First-principles data

Within PBEsol, a CuAg(001) slab in P4/nmm (film thickness 14.0 Å) is found to have a DOS within ~0.2 eV of E_F of 0.292 states/eV per atom. The (001) surface of IrCo2 in C2/m (5.8 Å film) was studied in PBEsol+SOC, where its DOS within ~0.2 eV of E_F equals 1.240 states/eV per atom, its maximum local spin moment equals 1.788 μ_B and its maximum on-site orbital magnetic moment (absolute value) equals 0.112 μ_B. Within PBEsol, F substituting for O in In6O in R-3m (1 in 4) (remark: doubtful) is found to have a DOS within ~0.4 eV of E_F of 0.433 states/eV per atom. Within PET-OMat-S (machine-learned potential), Pd6MnMg in I4mm is found to have a bulk modulus K of 131 GPa. Fe substituting for Ta in TaCr2 in Fd-3m (1 in 8) was studied in MN15-L (remark: doubtful), where its DOS within ~0.4 eV of E_F equals 0.770 states/eV per atom, its spin polarization ratio near the Fermi energy equals -2.80 %, its total spin moment m_s of the cell equals 4.461 μ_B and its maximum local spin moment equals 3.417 μ_B. Within r2SCAN+D3(BJ), a nanosheet of WNb2S6 in C2/m (number of layers: 2) (remark: doubtful) is found to have a DOS within ~0.2 eV of E_F of 0.319 states/eV per atom. Within r2SCAN+D3(BJ), substitutional S on the O site in HHgOF in P212121 (substituted fraction x = 1/8) is found to have an a-axis length of 4.942 Å, a b-axis length of 6.110 Å, a unit-cell parameter c of 6.959 Å, a mean separation between the doped site and its nearest neighbour (NN) of 1.759 Å and a volume change per atom of 4.552 %. A neutral Sc vacancy (5-fold site) in Sc10As3Se3 in P31m (48-atom cell) was studied in r2SCAN+D3(BJ), where its DOS within ~0.4 eV of E_F equals 0.679 states/eV per atom. Within LC-ωPBE, Ge5C3 in I-42m is found to have a computed band gap E_g of 5.49 eV. A sheet of Zr3S5Te in P31m (1 layer) was studied in MGGAC, where its ionisation energy equals 6.65 eV. Within r2SCAN, Ti substituting for Ag in chalcopyrite AgGaS2 in I-42d (1 in 8) is found to have an a-axis length of 5.740 Å, a ⟨d_NN⟩ (dopant site, 4-fold coordination) of 2.472 Å and a volume change per atom of 0.911 %. The neutral S vacancy (site 1 of 2) in SnCdCu2S3Se in Cm (32-site supercell, all Δμ = 0 relative to the elemental phases) was studied in AM05 (remark: doubtful: it includes the strain energy of another functional's geometry), where its energy of formation equals 1.50 eV. Within HSE06, a SnCd2GeAs4(100) slab in I-4 (film thickness 6.0 Å) is found to have a computed lowest direct bandgap of 1.513 eV. NiVSi in Pnma was studied in HSE06 (remark: doubtful: it includes the strain energy of another functional's geometry), where its formation energy from the elements equals -0.62 eV atom⁻¹. Au2PtY in I-4m2 was studied in HSE06, where its DOS within ~0.4 eV of E_F equals 0.260 states/eV per atom. The neutral Ba vacancy in Pd2BaPSb in I4/mmm (30-site supercell, all Δμ = 0 relative to the elemental phases) was studied in BLYP (remark: doubtful: it includes the strain energy of another functional's geometry), where its energy of formation equals 3.49 eV. Al4RhNi2 in I4/mmm was studied in r2SCAN, where its cell volume per atom equals 13.7 Å³/atom. Within r2SCAN, a Hg3STe2(010) slab in Cmc21 (film thickness 11.5 Å) is found to have an EA of 4.61 eV. AgSnSb in F-43m was studied in PBEsol, where its cell volume per atom equals 25.5 Å³/atom. Within vdW-DF-C09, a ZnHgS2(010) slab in Pmc21 (film thickness 13.8 Å) is found to have an E_surf of 0.47 J/m2. Within HSE06, the neutral C vacancy (next to 3 Ta and 3 V) in V2Nb3TaC3 in P3m1 (periodic cell with 36 atoms) is found to have a DOS within ~0.4 eV of E_F of 0.391 states/eV per atom. Gd substituting for Y (next to 2 As and 4 Se) in Y4AsSe3 in Pm-3m (1 in 16) was studied in AM05+U+SOC, where its DOS within ~0.4 eV of E_F equals 0.434 states/eV per atom, its total spin moment m_s of the cell equals 7.154 μ_B, its maximum local spin moment equals 6.892 μ_B and its maximum on-site orbital magnetic moment (absolute value) equals 0.003 μ_B. The neutral Nb vacancy in BiNbO4 (bismuth niobate) in I41/a (24-site supercell, all Δμ = 0 relative to the elemental phases) was studied in SevenNet-l3i5 (machine-learned potential), where its energy of formation equals 13.44 eV. Within PBEsol, an Ag6Sr2Ba(10-10) slab in P6/mmm (film thickness 14.2 Å) (remark: doubtful) is found to have a DOS within ~0.2 eV of E_F of 0.337 states/eV per atom.